Simulation summary

When a vacuum-separated HfO₂ (101) slab containing 8 cation planes and constructed from the non-centrosymmetric orthorhombic structure (space group Pca2_1) (polar along c, each face carrying 1 NH in place of 1 O per 36 Å²) is calculated with r2SCAN+rVV10 (remark: not checked against measurements; includes the effect of the field from its faces' net charge; it may have no barrier to the lower form; only metastable), the excess stress per surface in the direction of the 5.01 Å cell edge (positive values tensile) is -3.39 N/m, the half the slab's total excess 2D stress perpendicular to the 5.01 Å lattice vector (tensile positive) is 2.18 N/m and the magnitude of the excess shear stress per face along the 5.01 Å cell edge is 0.32 N/m.